First-principles data

Calculations on WGeSi (P4/nmm) with DFT (r2SCAN) yield a density of 10.50 g/cm³, an energy above competing phases of 14 meV/atom, a cohesive energy of 5.65 eV/atom and a states at Fermi level of 0.11 per eV per atom.
With PBEsol, at 300 K with vibrations, we obtain for LaRuB4 (Cmmm) a volume at 300 K with vibrations by PBEsol of 10.97 Å³ per atom.
Calculations on PbGaPd₅ (P4/mmm, no. 123) with DFT (r2SCAN) yield a volume of 16.6 Å³/atom.
With DFT (r2SCAN), we obtain for Ca2Ir3P (R-3m) a density of 11.29 g/cm³, an energy above competing phases of 163 meV/atom, a cohesive energy of 5.50 eV/atom and a states at Fermi level of 0.42 per eV per atom.
Calculations on IrNiLuB (P3₂12, no. 153) with r2SCAN, from the Fermi surface yield a mean plasma frequency of 2.01 eV.
Calculations on In₉Pt₁₃ (C2/m, no. 12) with DFT (r2SCAN) yield an energy of formation of -0.53 eV/atom.
With r2SCAN+rVV10, we obtain for CdSb2Se4 (R-3m) (remark: without LO-TO splitting) a top optical phonon of 205 cm-1.
Calculations on BaNaP (P6̄2m, no. 189) with r2SCAN, of the electrons alone, at long wavelengths yield a birefringence of 0.022 and a refractive index of 2.700.
Calculations on Sc₆PtBr₁₀ (P1̄, no. 2) with r2SCAN+rVV10 yield a volume of 26.7 Å³/atom.
Calculations on GaRhO3 (R3c) with DFT (r2SCAN) yield an electronic permittivity by r2SCAN of 7.60.
Calculations on AgLi₄H₃ (P3m1, no. 156) with vdW-DF3-opt2 yield a density of 2.85 g/cm³, an energy above competing phases of 38 meV/atom and a states at Fermi level of 0.11 per eV per atom.
Calculations on TiO₂ (I4/mmm, no. 139) (temperature: 300) with DFT (r2SCAN) yield a lattice thermal conductivity in its best direction at 300 K by the Boltzmann equation in r2SCAN of 7.24 W/(m K), a mean lattice thermal conductivity with one isotope of each element at 300 K by the Boltzmann equation in r2SCAN of 5.46 W/(m K), a share of the heat-carrying phonons' scattering that is by four-phonon collisions at 300 K by the Boltzmann equation in r2SCAN of 16 % and a free path beyond which half of the heat is carried at 300 K by the Boltzmann equation in r2SCAN of 19.9 nm.
Calculations on SnNaN (P6₃mc, no. 186) with optB86b-vdW yield a net moment of 0.00 μB/atom.
Calculations on MnPt5As (P4/mmm) with DFT (PBEsol) yield a mean spin polarisation of a current that phonons alone scatter of 32 %, a largest spin polarisation along any direction of a current that phonons alone scatter of 32 %, a size of the mean spin polarisation of a current that phonons alone scatter of 32 % and a phonon-limited resistivity at 300 K along the best direction of 11.24 μΩ cm.
With PBEsol with the coupling to phonons, we obtain for CaRh6BeSi3 (P-6m2) a Sommerfeld coefficient γ of 15.57 mJ/(mol K²).
Calculations on Pt₂Re (P6₃/mmc, no. 194) with DFT (r2SCAN) yield an energy of formation of -0.06 eV/atom.
Calculations on RbAsN₂ (I4̄2d, no. 122) with DFT (r2SCAN) yield an energy of formation of 0.07 eV/atom.
Calculations on BiInCs₂H₂ (Imm2, no. 44) with r2SCAN+rVV10 yield a theoretical band gap of 1.49 eV.
Calculations on HfK₄Te₃Br₂ (Cmcm, no. 63) with r2SCAN+rVV10 yield a density of 4.17 g/cm³, an energy above competing phases of 31 meV/atom and a cohesive energy of 3.55 eV/atom.
With r2SCAN+rVV10, we obtain for Ba₃B₂O₆ (R3̄c, no. 167) a volume of 15.7 Å³/atom.
With r2SCAN, of the electrons alone, we obtain for AgCsBr₂ (Cmcm, no. 63) a refractive index of 1.841 and a birefringence of 0.032.
With r2SCAN, of the electrons alone, we obtain for BaSn3I8 (R-3m) a birefringence of 0.378 and a refractive index of 2.348.
Calculations on DyScOS2 (P4/nmm) with DFT (r2SCAN) yield a Debye mean of the sound speeds of 3.11 km/s, a highest sound speed in any direction of 5.95 km/s, a lowest sound speed in any direction of 2.13 km/s, an acoustic impedance of a polycrystal of 27.2 MRayl and a least lattice thermal conductivity at 300 K by Cahill's model of 0.79 W/(m K).
Calculations on CuRhO2 (P63/mmc) with DFT (r2SCAN) yield an electronic permittivity by r2SCAN of 9.72.
With DFT (r2SCAN), we obtain for InPb₂AgS₄ (P2/m, no. 10) a volume of 23.0 Å³/atom.
Calculations on CuIn2 (Fm-3m) with DFT (r2SCAN) yield an energy of formation of -0.08 eV/atom.
With hybrid DFT (HSE06), we obtain for CsLi2PbCl5 (P4/mmm) a theoretical least direct gap of 4.89 eV.
With DFT (r2SCAN), we obtain for Ra3Au (R-3c) a net moment of 0.00 μB/atom.
With DFT (r2SCAN), we obtain for PdK₂F₄ (C2/m, no. 12) an electronic permittivity of 2.29, a lowest optical vibration of 116 cm⁻¹, a highest vibration at Γ, with the longitudinal shift of 566 cm⁻¹, a total width of the hyperbolic ranges of 161 cm⁻¹ and a lowest polar vibration of 127 cm⁻¹.
With DFT (PBEsol), we obtain for ScCsO₂ (I4̄2d, no. 122) a volume of 20.1 Å³/atom.
With DFT (PBEsol), we obtain for Hg₄Pd₅Sb (P4/mmm, no. 123) (wavelength: 633, thickness: 10) a chroma C* of 7, a share of sunlight that a flat surface absorbs of 34 %, a transmittance of daylight through a film 10 nm thick of 35 %, a width of the hyperbolic range of photon energy of 0.00 eV and a contrast of the reflectance between polarisations at 633 nm of 13 points.
With r2SCAN+U, we obtain for MnNiLi₃O₅ (C2/m, no. 12) a volume of 8.3 Å³/atom.